DFT results

| crystal | space group | case | functional | remark | conduction band minimum below the vacuum level [eV] |
|---|---|---|---|---|---|
| ZnAlAsS(112̄0) surface | R3m, No. 160 | 5.9 Å film | r²SCAN+rVV10 | - | 4.32 |
| MgBrAt | C2/m | sheet, 1 layer | r²SCAN+D3(BJ) | - | 2.27 |
| BeCd2SeTe2 | Imm2 | (010) surface, 6.4 Å film | HSEsol | - | 3.80 |
| Cs5AgBr4 | I4/mmm | (110) surface, 3.6 Å film | DFT (PBEsol) | - | 1.34 |
| cobalt phosphosulphide(110) surface | Pmn2₁, No. 31 | 13.3 Å film | HISS | - | 4.61 |
| CsCaSbBr₆(112̄0) surface | P312, No. 149 | 14.7 Å film | DFT (PBEsol) | - | 3.59 |
| copper metagermanate | C2/m, No. 12 | 2D form, 1 layer | r²SCAN+D3(BJ) | not the ground state | 5.66 |
| Ca₂WO₅(001) surface | C2, No. 5 | 16.1 Å film | DFT (r2SCAN) | - | 1.69 |
| In₃GaSe₃S | Pmc2₁, No. 26 | 2D form, 1 layer | rVV10 | - | 4.78 |
| ferrous fluoride | - | (001) thin film, about 10 Å thick, with Br for the outermost F | DFT (LDA) | - | 5.60 |
| Ge₂Si(101̄0) surface | P3̄m1, No. 164 | 6.8 Å film, hydrogen-capped | hybrid DFT (HSE06) | - | 3.01 |
| RhSbSe4 | - | P substituting for Se (next to 1 Rh and 2 Sb) in a sheet, 1 in 24 | DFT (r2SCAN) | - | 5.45 |
| HgGaTeI | P3m1, No. 156 | 2D form, 1 layer | HSEsol | doubtful | 3.72 |
| Cd₂P₃I(010) surface | C2/c, No. 15 | 4.6 Å film | DFT (PBEsol) | - | 4.13 |
| InGa₄PAs₄(112̄0) surface | R3m, No. 160 | 8.1 Å film | hybrid DFT (HSE06) | - | 3.74 |
| magnesium boronitride(0001) surface | P6₃/m, No. 176 | 6.7 Å film | PBEsol+D3(BJ) | - | 2.81 |
| LiAlSi2O6 | C2/c | (001) surface, 9.8 Å film | r²SCAN+D3(BJ) | - | 2.61 |
| Pb₃Sn₂S₄Se(100) surface | I4mm, No. 107 | 4.2 Å film | DFT (PBEsol) | - | 3.30 |
| Ag₂ZnSiO₄(100) surface | I4̄, No. 82 | 7.4 Å film | MS0 | - | 5.36 |
| CsGaP(100) surface | Immm, No. 71 | 7.7 Å film | MGGAC | - | 2.86 |
| MgHgZnTe₃(010) surface | Cm, No. 8 | 4.5 Å film | PBEsol+D3 | - | 3.25 |
| BaPdO₃(010) surface | C2/m, No. 12 | 8.4 Å film | HISS | - | 3.46 |
| Ag₂HgGeS₃Se(010) surface | Cm, No. 8 | 7.9 Å film | HISS+SOC | - | 4.24 |
| GaAlN₂ | - | (010) thin film, about 8 Å thick, with B for the outermost Ga | HSEsol | - | 3.58 |